When AgCuS2 in P21/c (-1.2% biaxial strain in the (001) plane) is calculated with DFT-PBE, the longest center-to-vertex distance in the Ag coordination polyhedron is 2.517 Å and the out-of-plane strain ε⊥ for the (001) orientation is 1.325 %.
We ran DFT-PBEsol on AgIn4AuSn4 in C2 (+1.6% isotropic strain within the (010) plane) and found that its longest center-to-vertex distance in the Ag coordination polyhedron is 2.890 Å and its out-of-plane strain ε⊥ for the (010) orientation is -2.291 %.
When Ag3In3Bi2 in Pm (under an applied pressure of 4.5 GPa) is calculated with DFT-r2SCAN, the longest center-to-vertex distance in the Ag coordination polyhedron is 3.323 Å and the volume change is -7.670 %.
We ran DFT-r2SCAN on Ag3In3Sn2 in Pmm2 and found that its longest center-to-vertex distance in the Ag coordination polyhedron is 3.362 Å.